Simulation summary

K2Hg(SeO3)2 in R-3m
functional: r²SCAN
mass per unit volume: 4.86 g/cm^3
decomposition energy (negative if stable): 12 meV/atom
cohesive energy per atom: 3.41 eV atom⁻¹

hexagonal Li2AlON in P63mc
functional: r²SCAN
mass per unit volume: 2.51 g/cm^3
decomposition energy (negative if stable): 48 meV/atom
cohesive energy per atom: 4.67 eV atom⁻¹

trigonal Ca4Co2Al4Si9 (calcium cobalt aluminum silicide) in P-3m1
functional: r²SCAN
mass per unit volume: 2.87 g/cm^3
decomposition energy (negative if stable): 32 meV/atom
cohesive energy per atom: 4.31 eV atom⁻¹
D(EF): 0.19 per eV per atom

LiSi5BO12 in P2
functional: r²SCAN
mass per unit volume: 1.94 g/cm^3
decomposition energy (negative if stable): 72 meV/atom
cohesive energy per atom: 6.29 eV atom⁻¹